First-principles data

formula  symmetry  system  method  remark  formation energy [eV atom⁻¹]
NbRuNiAl  F-43m  -  r²SCAN  -  -0.48
Ba2Y2Ge2O  No. 139  -  HSE  doubtful: it includes the strain energy of another functional's geometry  -1.51
ordered In0.3Ga0.3Al0.4P0.6Sb0.4  No. 8  -  SG4  -  -0.14
CrAu8Ag2  P-1  -  SevenNet-0 (machine-learned potential)  not the ground state  0.00
Ba2WO5 (barium tungsten oxide)  No. 62  -  r2SCAN+rVV10  doubtful: it includes the strain energy of another functional's geometry  -3.01
Al2Si2P3Br3  No. 157  nanosheet, thickness 1 layer  PET-OMAD-S+D3(BJ) (machine-learned potential)  -  -0.30
ordered InP0.2As0.4Sb0.4  No. 44  -  mBEEF  -  -0.25
Ru3Ir2Co5  P3m1  -  r²SCAN  doubtful: it includes the strain energy of another functional's geometry  0.08